First-principles data

Q: What does DD-PBE0 on HSE06 geometries give for a missing Al atom in theta-Al₂O₃ (net charge 0, electron spin 3/2, host Al site with 4 bonds to O averaging 1.77 Å, symmetry close to C2) (remark: the ground state is unsure)?
A: The net spin on all the Al atoms is -0.05 electrons and the net spin on all the O atoms is 3.05 electrons.

Q: What does r²SCAN on HSE06 geometries give for a missing N atom in w-AlN (+2 charge state, S = 1/2, near-C3v symmetry)?
A: The net spin on all the Al atoms is 0.70 electrons and the net spin on all the N atoms is 0.30 electrons.

Q: What does PBEsol on HSE06 geometries give for Al on Ti's site in tetragonal SrTiO3 (I4/mcm) (charge +1, spin 1, about C1 symmetry) (remark: some of the distortion may be the host's own)?
A: The net spin on all the Al atoms is -0.01 electrons, the net spin on all the O atoms is 2.14 electrons, the net spin on all the Sr atoms is -0.02 electrons and the net spin on all the Ti atoms is -0.11 electrons.

Task: estimate the HSE06 hybrid DFT result for the complex formed by Al on the Ga site and a missing Ga atom in wurtzite GaN (P6₃mc, No. 186) (spin-1/2 center with charge -2 and roughly C1 symmetry).
Answer: net spin on all the Al atoms 0.00 electrons, net spin on all the Ga atoms -0.01 electrons and net spin on all the N atoms 1.01 electrons

Task: estimate the DD-PBE0 on HSE06 geometries result for the complex formed by Al on the Si site and a missing O atom in sinoite (Si₂N₂O) (spin-1/2 center with charge 0 and roughly C1 symmetry) (remark: this charge is never the stable one).
Answer: net spin on all the Al atoms 0.20 electrons, net spin on all the N atoms 0.30 electrons, net spin on all the O atoms 0.02 electrons and net spin on all the Si atoms 0.47 electrons

Q: What does PBEsol on HSE06 geometries give for the complex formed by substitutional Al and substitutional Al in diamond cubic Si (charge state -1, total spin 1/2, approximate point group D3d (-3m))?
A: The net spin on all the Al atoms is 0.46 electrons and the net spin on all the Si atoms is 0.54 electrons.

Task: estimate the r²SCAN on HSE06 geometries result for the complex formed by Al on the Zn site and N on the O site in InGaZnO₄ (P2/m, No. 10) (Ga/Zn order: rows, net charge: +1, spin: 1/2, site: O, neighbors: 2 Ga + 2 Zn (avg. 2.03 Å), symmetry: ~Cs).
Answer: net spin on all the Al atoms -0.01 electrons, net spin on all the Ga atoms -0.02 electrons, net spin on all the In atoms 0.00 electrons, net spin on all the N atoms 0.82 electrons, net spin on all the O atoms 0.19 electrons and net spin on all the Zn atoms 0.02 electrons

Task: estimate the PBEsol on HSE06 geometries result for Al on the Zr site in HfZrO₄ (Pc, No. 7) (polar orthorhombic phase, alternating Hf/Zr (001) layers, charge state 0, S = 1/2, approximately C1 symmetry) (remark: a lower, rearranged state exists).
Answer: net spin on all the Al atoms -0.01 electrons, net spin on all the Hf atoms -0.01 electrons, net spin on all the O atoms 1.02 electrons and net spin on all the Zr atoms -0.01 electrons

Q: What does DD-PBE0 on HSE06 geometries give for Al on the Ti site in rutile TiO₂ (spin-1/2 center with charge 0 and roughly C1 symmetry)?
A: The net spin on all the Al atoms is -0.01 electrons, the net spin on all the O atoms is 1.06 electrons and the net spin on all the Ti atoms is -0.06 electrons.

Q: What does r²SCAN on HSE06 geometries give for Al on Sn's site in rutile SnO2 (P42/mnm) (charge 0, spin 1/2, about C2v symmetry)?
A: The net spin on all the Al atoms is -0.01 electrons, the net spin on all the O atoms is 1.03 electrons and the net spin on all the Sn atoms is -0.02 electrons.

Q: What does r²SCAN on HSE06 geometries give for the complex formed by Al on the Si site and H in an interstitial position in low quartz (SiO₂) (spin-1/2 center with charge -1 and roughly C1 symmetry) (remark: this charge is never the stable one)?
A: The net spin on all the Al atoms is 0.00 electrons, the net spin on all the H atoms is 0.81 electrons, the net spin on all the O atoms is 0.18 electrons and the net spin on all the Si atoms is 0.00 electrons.

Task: estimate the DD-PBE0 on HSE06 geometries result for Al on the La site in hexagonal La₂O₃ (charge state +1, total spin 1/2, point group approx. Cs).
Answer: net spin on all the Al atoms 0.00 electrons, net spin on all the La atoms -0.01 electrons and net spin on all the O atoms 1.01 electrons

Q: What does PBEsol on HSE06 geometries give for Al on the Si site in beta-Si₃N₄ (charge state 0, total spin 1/2, point group approx. Cs)?
A: The net spin on all the Al atoms is 0.00 electrons, the net spin on all the N atoms is 0.99 electrons and the net spin on all the Si atoms is 0.01 electrons.